DFT results

Ca3MnO4 in C2/m was studied in r²SCAN+U, where its isochoric specific heat at 298 K equals 0.703 J/(g K).
Within DFT (r2SCAN), Li2BeSiO4 in Pc is found to have an isochoric specific heat at 298 K of 1.06 J/(g K).
Within DFT (r2SCAN), Mg6SeS5 in C2/m is found to have an isochoric specific heat at 298 K of 0.706 J/(g K).
Sr3Cu2Fe2O5Se2 in I4/mmm was studied in DFT (r2SCAN), where its isochoric specific heat at 298 K equals 0.416 J/(g K).
Mn5O8 in C2/m was studied in r²SCAN+U, where its isochoric specific heat at 298 K equals 0.585 J/(g K).
Within r²SCAN+rVV10, AuAsS in Pca2_1 is found to have an isochoric specific heat at 298 K of 0.227 J/(g K).
Within DFT (r2SCAN), Ge2ON2 in Imm2 is found to have an isochoric specific heat at 298 K of 0.439 J/(g K).
Within DFT (r2SCAN), K2NiF4-type Rb2MgF4 in I4/mmm is found to have an isochoric specific heat at 298 K of 0.575 J/(g K).
NaDySe2 in R-3m was studied in r²SCAN+rVV10, where its isochoric specific heat at 298 K equals 0.280 J/(g K).
Pr3Si2O7Cl3 in P2_1 was studied in DFT (r2SCAN), where its isochoric specific heat at 298 K equals 0.408 J/(g K).
Within r²SCAN+rVV10, CsLiCl2 in P4/nmm is found to have an isochoric specific heat at 298 K of 0.447 J/(g K).
Within DFT (r2SCAN), CuNO3 (copper(I) nitrate) in R-3c is found to have an isochoric specific heat at 298 K of 0.675 J/(g K).
CoGeO3 in C2/c was studied in r²SCAN+U, where its isochoric specific heat at 298 K equals 0.514 J/(g K).
CuAsOSe in P2_1 was studied in DFT (r2SCAN), where its isochoric specific heat at 298 K equals 0.377 J/(g K).
Within DFT (r2SCAN), CuAl5Se8 in C2 is found to have an isochoric specific heat at 298 K of 0.380 J/(g K).
Within DFT (r2SCAN), GdLu3S6 in P21/m is found to have an isochoric specific heat at 298 K of 0.263 J/(g K).
Within r²SCAN+rVV10, TlV3O6(SeO3)2 in P6_3 is found to have an isochoric specific heat at 298 K of 0.464 J/(g K).
Within DFT (r2SCAN), wurtz-kesterite copper zinc silicon sulfide is found to have an isochoric specific heat at 298 K of 0.501 J/(g K).
Within DFT (r2SCAN), Rb2UO4 in I4/mmm is found to have an isochoric specific heat at 298 K of 0.319 J/(g K).
KGaH4 (potassium gallium hydride) in Pnma was studied in DFT (r2SCAN), where its isochoric specific heat at 298 K equals 0.745 J/(g K).
LiNiPO4 (lithium nickel phosphate) in Cmcm was studied in r²SCAN+U, where its isochoric specific heat at 298 K equals 0.724 J/(g K).
Mg6Ge2Si in Immm was studied in DFT (r2SCAN), where its isochoric specific heat at 298 K equals 0.643 J/(g K).
KLi3Fe(C2O4)3 in C2/c was studied in r²SCAN+U, where its isochoric specific heat at 298 K equals 0.944 J/(g K).
Within DFT (r2SCAN), Hf2RuPdSb2 in I-42d is found to have an isochoric specific heat at 298 K of 0.177 J/(g K).